Simulation summary

Task: estimate the r2SCAN+rVV10 on rescaled r2SCAN geometries result for N bound to a monovacancy in cubic elemental silver (space group Fm-3m) (remark: not checked against measurements; a site further from the vacancy may bind it more).
Answer: common logarithm of the vacancy content per matrix atom that puts half of the N in N–vacancy complexes at 100 °C -2.4, common logarithm of the vacancy content per matrix atom that puts half of the N in N–vacancy complexes at 400 °C -1.8 and common logarithm of the vacancy content per matrix atom that puts half of the N in N–vacancy complexes at 800 °C -1.5

Task: estimate the PBEsol on rescaled r2SCAN geometries result for N bound to the Ni vacancy in cubic trinickel aluminide (space group Pm-3m) (remark: not checked against measurements; run without spin, though r2SCAN would give the crystal moments).
Answer: common logarithm of the vacancy content per matrix atom that puts half of the N in N–vacancy complexes at 100 °C -6.3, common logarithm of the vacancy content per matrix atom that puts half of the N in N–vacancy complexes at 400 °C -3.9 and common logarithm of the vacancy content per matrix atom that puts half of the N in N–vacancy complexes at 800 °C -2.8